Computed values

## Si₃N₄ in P6₃/m, No. 176, β-Si3N4-type structure, in biaxial tension in (11-20), equal strains in the plane, free along its normal
r²SCAN results
minimum acoustic tensor eigenvalue ρv² under 12% biaxial strain: 68.2 GPa
minimum acoustic tensor eigenvalue ρv² under 16% biaxial strain: 35.2 GPa

## bare Cu(111), ordered monolayer of the phosphonic acid C18H39O3P (R-PO(OH)2 → RPO3* + H2, R = octadecyl), 5.21 molecules per nm², 2 per cell
r²SCAN+rVV10 on rev-vdW-DF2 geometries results
remark: not checked against measurements; includes a rearrangement of the surface
energy of reaction per attached molecule starting from the unfunctionalised substrate and the gas (negative if downhill): -2.17 eV